Relaxed structures from a DFT study of HNMe2 adsorbed on α-cristobalite SiO2(101) with 4.9 NH2 per nm²

They can include metastable forms and reference structures, such as a clean host or a free molecule. Learned potentials proposed many of the starting structures, and made any amorphous part.

A slab (C2H31N9O56Si32), relaxed in r2SCAN+rVV10 with the first 40 atoms held:
130
Lattice="12.8567 0 0 -2.0524 12.6918 0 0 0 30" pbc="T T F"
H 7.08 2.814 5
H 3.353 5.987 5
H -0.375 9.16 5
H 8.755 12.333 5
H 1.73 0.184 5.474
H 10.859 3.357 5.474
H 7.132 6.53 5.474
H 3.405 9.703 5.474
O 5.86 1.102 6.332
O 2.133 4.275 6.332
O 11.262 7.448 6.332
O 7.535 10.621 6.332
Si 6.589 2.542 6.355
Si 2.862 5.715 6.355
Si -0.866 8.888 6.355
Si 8.264 12.061 6.355
Si 2.254 0.294 6.843
O 9.267 0.518 6.773
Si 11.383 3.467 6.843
O 5.539 3.691 6.773
Si 7.656 6.64 6.843
O 1.812 6.864 6.773
Si 3.929 9.813 6.843
O 10.941 10.037 6.773
O 0 2.816 6.898
O 9.129 5.989 6.898
O 5.402 9.162 6.898
O 1.675 12.335 6.898
Si 5.232 0.017 7.345
O 2.383 1.84 7.29
Si 1.505 3.19 7.345
O 11.512 5.013 7.29
Si 10.634 6.363 7.345
O 7.785 8.186 7.29
Si 6.907 9.536 7.345
O 4.058 11.358 7.29
O 7.806 2.577 7.414
O 4.078 5.75 7.414
O 0.351 8.923 7.414
O 9.48 12.096 7.414
Si 5.376 4.893 7.85
Si 9.103 1.719 7.851
O 10.409 2.672 7.866
O 6.681 5.845 7.865
Si 1.649 8.065 7.852
O 2.953 9.02 7.865
Si 10.777 11.238 7.852
O -0.774 12.191 7.865
O 5.268 0.65 8.825
O 1.541 3.824 8.826
O 10.665 6.998 8.824
O 6.938 10.183 8.82
O 5.171 4.324 9.349
O 8.898 1.157 9.353
O 1.453 7.499 9.354
O 10.57 10.676 9.353
Si 4.661 0.425 10.297
O 0.156 2.179 10.332
Si 0.93 3.599 10.296
O 9.277 5.357 10.333
Si 10.057 6.774 10.296
O 5.552 8.53 10.308
Si 6.33 9.949 10.291
O 1.82 11.704 10.334
O 3.646 1.638 10.628
O -0.091 4.803 10.63
O 9.037 7.977 10.632
O 5.309 11.151 10.639
Si 9.459 1.33 10.86
Si 5.735 4.511 10.853
Si 2.013 7.673 10.863
Si -1.728 10.845 10.862
O 10.933 0.688 10.986
O 7.202 3.856 10.991
O 3.486 7.035 11.006
O -0.254 10.202 10.984
O 9.568 2.884 11.301
O 5.847 6.061 11.287
O 2.11 9.227 11.302
O -1.616 12.398 11.305
O 5.853 0.45 11.387
Si 12.454 1.089 11.391
O 2.125 3.624 11.387
Si 8.723 4.264 11.391
O 11.258 6.797 11.377
Si 5.014 7.453 11.394
O 7.529 9.972 11.373
Si 1.266 10.607 11.389
Si 3.434 2.754 11.786
Si -0.296 5.925 11.788
Si 8.829 9.098 11.792
Si 5.109 12.274 11.797
O 8.466 0.544 11.871
O 4.73 3.732 11.868
O 1.015 6.879 11.87
O 10.136 10.057 11.873
N 5.254 8.095 12.95
N -0.188 1.752 12.951
N 8.938 4.922 12.953
N 1.478 11.264 12.952
H -0.385 2.743 13.071
H 8.742 5.912 13.082
H 5.054 9.081 13.095
H 1.269 12.251 13.075
N 3.179 2.026 13.303
N -0.561 5.173 13.296
N 8.566 8.344 13.299
N 4.86 11.542 13.314
H 3.777 5.249 13.396
H 7.585 8.232 13.54
H 2.214 1.945 13.603
H 11.319 5.083 13.554
H 3.892 11.427 13.588
H 12.305 1.233 13.737
H 8.599 4.395 13.744
H 4.852 7.512 13.685
H 1.126 10.737 13.737
H 3.813 2.192 14.066
H 0.01 5.428 14.086
H 9.11 8.642 14.093
H 5.446 11.796 14.092
N 3.93 5.695 14.294
H 2.038 6.567 14.26
H 5.678 4.581 14.52
C 2.653 5.964 14.93
C 4.797 4.858 15.101
H 2.1 5.047 15.196
H 4.308 3.935 15.457
H 2.817 6.531 15.851
H 5.126 5.413 15.984

A slab (C2H31N9O56Si32), relaxed in r2SCAN+rVV10 with the first 40 atoms held:
130
Lattice="12.8567 0 0 -2.0524 12.6918 0 0 0 30" pbc="T T F"
H 7.08 2.814 5
H 3.353 5.987 5
H -0.375 9.16 5
H 8.755 12.333 5
H 1.73 0.184 5.474
H 10.859 3.357 5.474
H 7.132 6.53 5.474
H 3.405 9.703 5.474
O 5.86 1.102 6.332
O 2.133 4.275 6.332
O 11.262 7.448 6.332
O 7.535 10.621 6.332
Si 6.589 2.542 6.355
Si 2.862 5.715 6.355
Si -0.866 8.888 6.355
Si 8.264 12.061 6.355
Si 2.254 0.294 6.843
O 9.267 0.518 6.773
Si 11.383 3.467 6.843
O 5.539 3.691 6.773
Si 7.656 6.64 6.843
O 1.812 6.864 6.773
Si 3.929 9.813 6.843
O 10.941 10.037 6.773
O 0 2.816 6.898
O 9.129 5.989 6.898
O 5.402 9.162 6.898
O 1.675 12.335 6.898
Si 5.232 0.017 7.345
O 2.383 1.84 7.29
Si 1.505 3.19 7.345
O 11.512 5.013 7.29
Si 10.634 6.363 7.345
O 7.785 8.186 7.29
Si 6.907 9.536 7.345
O 4.058 11.358 7.29
O 7.806 2.577 7.414
O 4.078 5.75 7.414
O 0.351 8.923 7.414
O 9.48 12.096 7.414
Si 5.377 4.892 7.848
Si 1.647 8.066 7.849
Si 9.103 1.719 7.85
O 10.408 2.672 7.865
O 6.679 5.848 7.865
O 2.954 9.017 7.866
Si 10.779 11.238 7.852
O -0.773 12.191 7.865
O 5.277 0.646 8.826
O 1.547 3.816 8.831
O 10.669 7 8.824
O 6.93 10.166 8.831
O 8.894 1.152 9.348
O 5.178 4.317 9.342
O 1.427 7.502 9.346
O 10.58 10.672 9.353
Si 4.662 0.436 10.297
O 0.155 2.17 10.328
Si 0.942 3.584 10.305
O 9.283 5.346 10.316
Si 10.066 6.761 10.296
O 5.547 8.525 10.343
Si 6.336 9.937 10.309
O 1.848 11.699 10.342
O 3.649 1.642 10.619
O -0.078 4.792 10.636
O 9.044 7.962 10.643
O 5.321 11.136 10.679
Si 5.739 4.48 10.848
Si 2.003 7.662 10.847
Si 9.471 1.323 10.85
O 3.476 7.009 10.939
Si -1.712 10.843 10.861
O 10.938 0.667 10.961
O 7.215 3.84 10.977
O -0.235 10.202 10.984
O 9.584 2.876 11.291
O 5.858 6.039 11.28
O 2.13 9.214 11.296
O -1.61 12.392 11.309
O 5.859 0.469 11.388
Si 12.452 1.081 11.389
O 2.12 3.598 11.41
Si 8.736 4.253 11.38
O 11.261 6.778 11.383
Si 4.991 7.4 11.364
O 7.535 9.952 11.393
Si 1.287 10.599 11.388
Si 3.435 2.735 11.815
Si -0.285 5.913 11.794
Si 8.849 9.088 11.797
Si 5.109 12.295 11.802
O 8.477 0.543 11.865
O 4.74 3.707 11.853
O 1.018 6.879 11.867
O 10.155 10.045 11.868
N -0.227 1.744 12.948
N 8.951 4.918 12.937
N 5.164 8.018 12.956
N 1.508 11.243 12.958
H -0.396 2.74 13.067
H 8.757 5.908 13.062
H 4.741 8.926 13.108
H 1.314 12.236 13.074
N 3.22 2.002 13.315
H 6.721 2.518 13.278
N -0.539 5.178 13.309
N 8.596 8.355 13.315
N 4.789 11.701 13.37
H 3.859 11.306 13.49
H 11.35 5.093 13.595
H 7.628 8.261 13.6
H 12.264 1.231 13.736
H 2.289 1.921 13.693
H 8.612 4.394 13.73
H 4.884 7.396 13.704
H 1.109 10.73 13.732
H 5.496 11.175 13.86
H 3.986 1.899 13.986
H 0.069 5.397 14.081
H 9.194 8.595 14.089
C 6.677 2.616 14.363
H 6.077 0.705 14.553
H 6.298 3.617 14.591
H 7.702 2.533 14.766
N 5.778 1.612 14.907
C 5.78 1.601 16.359
H 5.147 0.791 16.725
H 5.37 2.542 16.734
H 6.786 1.48 16.795

A slab (C2H31N9O56Si32), relaxed in r2SCAN+rVV10 with the first 40 atoms held:
130
Lattice="12.8567 0 0 -2.0524 12.6918 0 0 0 30" pbc="T T F"
H 7.08 2.814 5
H 3.353 5.987 5
H -0.375 9.16 5
H 8.755 12.333 5
H 1.73 0.184 5.474
H 10.859 3.357 5.474
H 7.132 6.53 5.474
H 3.405 9.703 5.474
O 5.86 1.102 6.332
O 2.133 4.275 6.332
O 11.262 7.448 6.332
O 7.535 10.621 6.332
Si 6.589 2.542 6.355
Si 2.862 5.715 6.355
Si -0.866 8.888 6.355
Si 8.264 12.061 6.355
Si 2.254 0.294 6.843
O 9.267 0.518 6.773
Si 11.383 3.467 6.843
O 5.539 3.691 6.773
Si 7.656 6.64 6.843
O 1.812 6.864 6.773
Si 3.929 9.813 6.843
O 10.941 10.037 6.773
O 0 2.816 6.898
O 9.129 5.989 6.898
O 5.402 9.162 6.898
O 1.675 12.335 6.898
Si 5.232 0.017 7.345
O 2.383 1.84 7.29
Si 1.505 3.19 7.345
O 11.512 5.013 7.29
Si 10.634 6.363 7.345
O 7.785 8.186 7.29
Si 6.907 9.536 7.345
O 4.058 11.358 7.29
O 7.806 2.577 7.414
O 4.078 5.75 7.414
O 0.351 8.923 7.414
O 9.48 12.096 7.414
Si 9.103 1.719 7.851
O 10.409 2.672 7.866
Si 5.376 4.892 7.852
O 6.682 5.845 7.865
Si 1.648 8.065 7.85
O 2.954 9.018 7.866
Si 10.777 11.238 7.852
O -0.774 12.191 7.865
O 5.27 0.652 8.824
O 1.539 3.826 8.825
O 10.671 7.002 8.823
O 6.941 10.177 8.823
O 8.899 1.154 9.351
O 5.172 4.33 9.353
O 1.44 7.497 9.351
O 10.574 10.673 9.353
Si 4.667 0.41 10.295
O 0.166 2.174 10.333
Si 0.945 3.591 10.3
O 9.305 5.345 10.329
Si 10.071 6.769 10.297
O 5.589 8.499 10.317
Si 6.34 9.931 10.295
O 1.838 11.683 10.32
O 3.636 1.604 10.638
O 9.045 7.964 10.644
O 5.309 11.123 10.647
O -0.074 4.793 10.652
Si 9.465 1.322 10.857
Si 5.74 4.501 10.86
Si 2.016 7.669 10.851
Si -1.72 10.839 10.862
O 10.941 0.682 10.976
O 7.217 3.863 10.974
O 3.485 7.021 10.975
O -0.246 10.196 10.983
O 9.574 2.873 11.304
O 5.835 6.048 11.315
O 2.114 9.217 11.303
O -1.609 12.391 11.305
O 5.863 0.433 11.38
Si 12.459 1.082 11.387
O 2.148 3.613 11.379
Si 8.737 4.258 11.387
O 11.275 6.797 11.376
Si 5.003 7.441 11.4
O 7.537 9.961 11.381
Si 1.275 10.601 11.385
Si 3.449 2.733 11.789
Si -0.285 5.924 11.799
Si 8.839 9.09 11.799
Si 5.118 12.258 11.796
O 8.475 0.527 11.863
O 4.758 3.686 11.862
O 1.029 6.879 11.878
O 10.146 10.049 11.874
N -0.186 1.741 12.95
N 8.95 4.919 12.948
N 1.491 11.265 12.943
N 5.157 8.119 12.953
H 5.126 9.136 13.002
H -0.391 2.729 13.074
H 8.748 5.908 13.069
H 1.321 12.26 13.065
H 3.205 5.378 13.213
N 3.197 1.996 13.308
N -0.548 5.2 13.319
N 8.578 8.345 13.31
N 4.883 11.53 13.316
H 2.223 1.901 13.574
H 11.335 5.111 13.588
H 7.604 8.229 13.573
H 3.917 11.386 13.586
H 12.312 1.216 13.735
H 8.579 4.399 13.731
H 4.512 7.752 13.657
H 1.124 10.754 13.733
H 2.03 7.223 13.924
H 3.764 2.291 14.088
H 0.04 5.435 14.102
H 9.139 8.629 14.098
H 5.449 11.822 14.097
C 3.049 5.514 14.282
H 2.249 4.824 14.6
N 2.759 6.912 14.557
H 3.966 5.22 14.801
C 2.364 7.143 15.934
H 2.102 8.191 16.078
H 1.509 6.523 16.256
H 3.201 6.912 16.597

A slab (C2H31N9O56Si32), relaxed in r2SCAN+rVV10 with the first 40 atoms held:
130
Lattice="12.8567 0 0 -2.0524 12.6918 0 0 0 30" pbc="T T F"
H 7.08 2.814 5
H 3.353 5.987 5
H -0.375 9.16 5
H 8.755 12.333 5
H 1.73 0.184 5.474
H 10.859 3.357 5.474
H 7.132 6.53 5.474
H 3.405 9.703 5.474
O 5.86 1.102 6.332
O 2.133 4.275 6.332
O 11.262 7.448 6.332
O 7.535 10.621 6.332
Si 6.589 2.542 6.355
Si 2.862 5.715 6.355
Si -0.866 8.888 6.355
Si 8.264 12.061 6.355
Si 2.254 0.294 6.843
O 9.267 0.518 6.773
Si 11.383 3.467 6.843
O 5.539 3.691 6.773
Si 7.656 6.64 6.843
O 1.812 6.864 6.773
Si 3.929 9.813 6.843
O 10.941 10.037 6.773
O 0 2.816 6.898
O 9.129 5.989 6.898
O 5.402 9.162 6.898
O 1.675 12.335 6.898
Si 5.232 0.017 7.345
O 2.383 1.84 7.29
Si 1.505 3.19 7.345
O 11.512 5.013 7.29
Si 10.634 6.363 7.345
O 7.785 8.186 7.29
Si 6.907 9.536 7.345
O 4.058 11.358 7.29
O 7.806 2.577 7.414
O 4.078 5.75 7.414
O 0.351 8.923 7.414
O 9.48 12.096 7.414
Si 9.104 1.72 7.849
O 10.408 2.674 7.866
Si 5.375 4.892 7.852
O 6.681 5.845 7.866
Si 1.649 8.065 7.851
O 2.954 9.018 7.865
Si 10.778 11.238 7.852
O -0.774 12.191 7.865
O 5.265 0.655 8.823
O 1.537 3.833 8.821
O 10.671 6.993 8.826
O 6.941 10.168 8.828
O 10.574 10.668 9.35
O 8.905 1.153 9.351
O 5.165 4.329 9.353
O 1.445 7.501 9.352
Si 4.658 0.429 10.295
O 0.149 2.186 10.317
Si 0.928 3.603 10.293
O 9.271 5.362 10.338
Si 10.061 6.774 10.297
O 5.559 8.521 10.335
Si 6.335 9.94 10.3
O 1.831 11.701 10.331
O 3.636 1.63 10.634
O -0.09 4.809 10.635
O 9.05 7.99 10.621
O 5.31 11.141 10.639
Si 9.466 1.333 10.856
Si 5.724 4.497 10.862
Si 2.006 7.675 10.86
Si -1.719 10.853 10.856
O 10.936 0.692 11.01
O 7.197 3.851 10.982
O 3.478 7.03 10.988
O -0.248 10.204 10.987
O 9.56 2.884 11.303
O 5.839 6.049 11.306
O 2.117 9.229 11.297
O -1.606 12.408 11.275
O 5.861 0.455 11.375
Si 12.468 1.101 11.396
O 2.125 3.623 11.379
Si 8.713 4.264 11.39
O 11.251 6.792 11.39
Si 4.999 7.432 11.394
O 7.527 9.967 11.395
Si 1.273 10.61 11.389
Si 3.426 2.75 11.795
Si -0.293 5.929 11.796
Si 8.842 9.101 11.789
Si 5.108 12.271 11.789
O 8.475 0.531 11.865
O 4.732 3.71 11.874
O 1.01 6.892 11.87
O 10.139 10.071 11.87
N -0.162 1.738 12.958
N 8.916 4.917 12.956
N 5.213 8.092 12.954
N 1.494 11.267 12.95
H -0.323 2.735 13.08
H 8.727 5.91 13.069
H 5.031 9.085 13.076
H 1.303 12.259 13.073
N 3.169 1.996 13.302
N -0.539 5.19 13.31
N 8.59 8.345 13.294
N 4.863 11.532 13.307
H 8.113 12.48 13.427
H 2.192 1.871 13.55
H 11.35 5.079 13.592
H 7.629 8.281 13.608
H 3.886 11.417 13.56
H 12.214 1.211 13.688
H 8.523 4.406 13.733
H 4.844 7.577 13.741
H 1.123 10.75 13.734
H 9.802 2.016 14.052
H 3.719 2.288 14.094
H 0.054 5.433 14.086
H 9.238 8.485 14.052
H 5.406 11.85 14.095
N 10.485 0.064 14.349
C 9.72 1.217 14.792
H 8.872 10.781 14.842
H 8.649 1.007 14.952
C 8.329 11.629 15.257
H 7.291 11.308 15.451
H 10.132 1.581 15.737
H 8.778 11.891 16.219
